Computed values

titanium trialuminide (I4/mmm, no. 139), W<sub>Ti</sub> / RPBE on r2SCAN geometries (remark: not checked against measurements) / heat of solution of tungsten (references: bulk W and bulk Ti) 0.73 eV
a-SiO<sub>2</sub> (normal density, bond-switching model), one CO molecule, at one cell's lowest site, centred 3 Å from the nearest atom of the undisturbed glass, closest contact C to O 2.97 Å / rev-vdW-DF2 on r2SCAN+rVV10 geometries (remark: not checked against measurements; the glass is a bond-switching model) / insertion energy (from the gas phase, negative when bound) -0.27 eV
nickel monosilicide (Pnma, no. 62), V_Si–N complex, N next to 2 Si and 2 Ni, one Ni atom moved from its own site to a site of Si, including the vacancy's formation, N taken from NH3 with release of H2, removed Si referred to the pure element / r2SCAN+rVV10 on rescaled r2SCAN geometries (remark: not checked against measurements) / E<sub>sol</sub> (no ZPE) 3.85 eV / heat of solution with the ZPE correction calculated in r2SCAN 3.45 eV
copper dialuminide (I4/mcm, no. 140), V_Cu–F complex, F next to 2 Al, including the vacancy's formation, F taken from HF with release of H2, removed Cu referred to the pure element / r2SCAN+rVV10 on rescaled r2SCAN geometries (remark: not checked against measurements; a site further from the vacancy may bind it more) / E<sub>sol</sub> (no ZPE) 0.84 eV / heat of solution with the ZPE correction calculated in r2SCAN 0.79 eV
titanium silicon carbide (P6<sub>3</sub>/mmc, no. 194), Co<sub>Si</sub> / optB86b-vdW on r2SCAN geometries (remark: not checked against measurements) / heat of solution of cobalt (references: bulk Co and bulk Si) 1.39 eV
BPSG dielectric containing three boron and two phosphorus atoms per 14 silicon atoms (represented by Si<sub>28</sub>B<sub>6</sub>P<sub>4</sub>O<sub>75</sub>), one H2 molecule, at one cell's lowest site, centred 2.86 Å from the nearest atom of the undisturbed glass, closest contact H to B 2.84 Å / r2SCAN+rVV10 (remark: not checked against measurements; the glass is a bond-switching model) / insertion energy (from the gas phase, negative when bound) -0.13 eV / zero-point energy correction to the solution energy 0.06 eV
cobalt aluminide (Pm-3m, no. 221), S<sub>i</sub>, most stable site, S next to 4 Co and 2 Al, S taken from H2S with release of H2 / DFT-r2SCAN (remark: not checked against measurements; run without spin, though r2SCAN would give the crystal moments; the small cell strains the interstitial, raising its energy) / E<sub>sol</sub> (no ZPE) 6.23 eV / E<sub>sol</sub> (with ZPE) 6.17 eV
tantalum nitride (P-6m2, no. 187), W<sub>Ta</sub> / RPBE on r2SCAN geometries (remark: not checked against measurements) / heat of solution of tungsten (references: bulk W and bulk Ta) 1.62 eV
an extra Co atom in amorphous GeSe2, charge 0, mean over cells' lowest sites / PBEsol on r2SCAN geometries (remark: not checked against measurements; a learned potential made the glass; the guest binds to a flaw of the glass in some cells; this method may prefer other sites) / E<sub>sol</sub> vs. bulk Co -0.11 eV / E<sub>sol</sub> vs. isolated Co atom -5.93 eV
carbon-doped oxide (SiCOH) with two CH3 for every three Si (amorphous Si<sub>27</sub>C<sub>18</sub>O<sub>45</sub>H<sub>54</sub> model), one HF molecule, at one cell's lowest site, centred 2.61 Å from the nearest atom of the undisturbed glass, closest contact H to O 1.69 Å / PBE0-D3(BJ) on r2SCAN+rVV10 geometries (remark: not checked against measurements; the glass is a bond-switching model) / insertion energy (from the gas phase, negative when bound) -0.46 eV
amorphous sp²-BN, one Xe atom, at one cell's lowest site, centred 3.12 Å from the nearest atom of the undisturbed glass, closest contact Xe to B 3.16 Å / r2SCAN on r2SCAN+rVV10 geometries (remark: not checked against measurements; the glass is a bond-switching model) / insertion energy (from the gas phase, negative when bound) 0.34 eV
tantalum disilicide (P6<sub>2</sub>22, no. 180), F<sub>i</sub>, most stable site, F taken from F2 gas / PBEsol on rescaled r2SCAN geometries (remark: not checked against measurements) / E<sub>sol</sub> (no ZPE) 1.05 eV / heat of solution with the ZPE correction calculated in r2SCAN 1.09 eV
Ti2N (P42/mnm), interstitial Ag / RPBE on r2SCAN geometries (remark: not checked against measurements) / impurity formation energy of Ag with μ_Ag = E<sub>bulk</sub>(Ag) 5.38 eV
extra Al atom in organosilicate glass (SiCOH), CH<sub>2</sub> bridge fraction 25%, charge 0, mean over cells' lowest sites / DD-PBE0 on r2SCAN geometries (remark: not checked against measurements; the glass is a bond-switching model) / E<sub>sol</sub> vs. isolated Al atom -1.26 eV
amorphous-phase HfSiO<sub>4</sub>, one Ar atom, at one cell's lowest site, centred 3.23 Å from the nearest atom of the undisturbed glass, closest contact Ar to O 3.27 Å / rev-vdW-DF2 on r2SCAN+rVV10 geometries (remark: not checked against measurements; a learned potential made the glass) / insertion energy (from the gas phase, negative when bound) -0.29 eV
ZrN (Fm-3m), interstitial Ti / PBEsol on r2SCAN geometries (remark: not checked against measurements) / impurity formation energy of Ti with μ_Ti = E<sub>bulk</sub>(Ti) 8.10 eV
Ta<sub>4</sub>N<sub>3</sub> (I4/mmm, no. 139), Ni<sub>Ta</sub>, an ordered alloy, the lowest of the inequivalent sites, rich limits set by the pure elements or spontaneous vacancies, ignoring other compounds / optB86b-vdW on r2SCAN geometries (remark: not checked against measurements) / solution energy of Ni under Ta-rich conditions, relative to bulk Ni 1.28 eV / solution energy of Ni under N-rich conditions, relative to bulk Ni 0.48 eV
palladium silicide (P-62m, no. 189), V_Pd–N complex, the lowest of the inequivalent Pd sites, N next to 2 Si, including the vacancy's formation, N taken from NH3 with release of H2, removed Pd referred to the pure element / DFT-r2SCAN (remark: not checked against measurements) / E<sub>sol</sub> (no ZPE) 3.91 eV / E<sub>sol</sub> (with ZPE) 3.47 eV
hydrogenated amorphous silicon nitride (SiN:H) with 20% H (modelled as Si44N62H26), one NH3 molecule, at one cell's lowest site, centred 0.93 Å from the nearest atom of the undisturbed glass, closest contact N to H 1.89 Å / r2SCAN on r2SCAN+rVV10 geometries (remark: not checked against measurements; the glass is a bond-switching model; for the intact gas, which may also react with the glass; counted from a lower form of the glass) / insertion energy (from the gas phase, negative when bound) -0.33 eV
Cu_i in a-SiN:H ([H] = 20 at.%), charge +1, Fermi level at mid-gap, mean over cells' lowest sites / DFT-r2SCAN (remark: not checked against measurements; the glass is a bond-switching model; the glass settled further in some cells; the guest binds to a flaw of the glass in some cells) / E<sub>sol</sub> vs. bulk Cu 1.57 eV / E<sub>sol</sub> vs. isolated Cu atom -2.33 eV
amorphous SiCN:H with a hydrogen content of 21 at.% (simulation cell Si<sub>46</sub>N<sub>32</sub>C<sub>26</sub>H<sub>28</sub>), one He atom, at one cell's lowest site, centred 2.59 Å from the nearest atom of the undisturbed glass, closest contact He to H 2.59 Å / PBE0-D3(BJ) on r2SCAN+rVV10 geometries (remark: not checked against measurements; the glass is a bond-switching model) / insertion energy (from the gas phase, negative when bound) -0.05 eV
Mo2C (Pbcn), Cu on C's site / PBEsol on r2SCAN geometries (remark: not checked against measurements) / E<sub>sol</sub>(Cu), μ_Cu = E<sub>bulk</sub>(Cu), μ<sub>C</sub> = E(diamond) 4.70 eV
excess Cu atom in non-crystalline MgSiO<sub>3</sub>, charge -1, Fermi level at mid-gap, mean over cells' lowest sites / DFT-r2SCAN (remark: not checked against measurements; a learned potential made the glass) / E<sub>sol</sub> vs. bulk Cu 3.24 eV / E<sub>sol</sub> vs. isolated Cu atom -0.66 eV
RhSi (Pnma), N trapped at a vacancy of Rh, N next to 3 Si and 1 Rh, including the vacancy's formation, N taken from NH3 with release of H2, removed Rh referred to the pure element / DFT-r2SCAN (remark: not checked against measurements) / E<sub>sol</sub> (no ZPE) 3.84 eV / E<sub>sol</sub> (with ZPE) 3.42 eV